Computed values

Task: estimate the rev-vdW-DF2 result for SiH2Cl2 adsorbed on Ru/Si-terminated CsCl-type RuSi(110) precovered with 6.2 CO per nm² (0.97 nm² surface supercell).
Answer: shortest adsorbate-to-substrate Si–Ru bond distance 2.44 Å, shortest adsorbate-to-substrate H–Ru bond distance 1.70 Å, r(Cl–Si) within the adsorbate 2.08 Å and r(Si–H) within the adsorbate 1.73 Å

Task: estimate the r²SCAN+rVV10 result for SiH3(NMe2) adsorbed on bare Ru(10-10) (coverage 1.09 per nm², reacted: split into SiC2H6N (on Ru) and 3 × H (on Ru), 3 Si-H bonds opened).
Answer: shortest Si(adsorbate)-Ru(surface) bond length 2.44 Å and shortest H(adsorbate)-Ru(surface) bond length 1.82 Å